{"formula": "HfZrO4", "sg": "Pc", "case": "Cr on Hf's site, polar orthorhombic phase, Hf and Zr in alternate (001) planes, charge -1, spin 3/2, about C1 symmetry", "xc": "PBEsol on HSE06 geometries", "net spin on all the Cr atoms [electrons]": 2.81, "net spin on all the Hf atoms [electrons]": 0.02, "net spin on all the O atoms [electrons]": 0.13, "net spin on all the Zr atoms [electrons]": 0.04}
{"formula": "MgO", "sg": "Fm-3m", "case": "Cr on Mg's site, charge +2, spin 1, about C2h symmetry", "xc": "DFT-HSE06", "net spin on all the Cr atoms [electrons]": 1.98, "net spin on all the Mg atoms [electrons]": 0.01, "net spin on all the O atoms [electrons]": 0.01}